DFT results

PET-MAD-S 1.6 (machine-learned potential) gives Cd4SSe3 (Pmmm, orthorhombic) a ΔHf of -0.68 eV atom⁻¹. LDA predicts that Ge2BiSb3S8 (Cm, monoclinic) (remark: doubtful: it relaxed to a cell whose proportions differ from the given one's by over 8%) has a ΔHf of -0.29 eV atom⁻¹. PBE predicts that ZrMoN2 (P-6m2, hexagonal) has a ΔHf of -0.91 eV atom⁻¹. PBE gives RbKZn2F6 (Fm-3m, cubic) a ΔHf of -2.53 eV atom⁻¹. MACE-MPA-0 (machine-learned potential) predicts that InAl2As3 (Cm, monoclinic) has a ΔHf of -0.39 eV atom⁻¹. MACE-MPA-0 (machine-learned potential) gives Ca2CuSbO4 (P4/mmm, tetragonal) a ΔHf of -1.83 eV atom⁻¹. MACE-MPA-0 (machine-learned potential) gives MgCd2MnS4 (Pm) a ΔHf of -0.82 eV atom⁻¹. MACE-MPA-0 (machine-learned potential) predicts that Ba2Sc4ZrNbO12 (Pm, monoclinic) has a ΔHf of -3.24 eV atom⁻¹. MACE-MPA-0 (machine-learned potential) predicts that Cd3Mn2Te5 (R-3m) (remark: not the ground state) has a ΔHf of -0.24 eV atom⁻¹. PBEsol gives Co3Ni2Si10 (I4/mmm, tetragonal) a ΔHf of -0.57 eV atom⁻¹. PET-OMat-S (machine-learned potential) predicts that Sc4InBAs6 (P3m1, trigonal) has a ΔHf of -0.46 eV atom⁻¹. BLYP gives LaBiAl2O6 (I-42m, tetragonal) (remark: doubtful: it includes the strain energy of another functional's geometry) a ΔHf of -2.77 eV atom⁻¹. PBE gives Pt3Zn3SiSn (Amm2, orthorhombic) a ΔHf of -0.26 eV atom⁻¹. MACE-MPA-0 (machine-learned potential) gives CoGa4 (Im-3m, cubic) a ΔHf of -0.20 eV atom⁻¹. rev-vdW-DF2 gives CdSnS2 (P4mm) a ΔHf of -0.37 eV atom⁻¹. PBEsol predicts that Ga2Al3N4As (Imm2, orthorhombic) has a ΔHf of -0.74 eV atom⁻¹.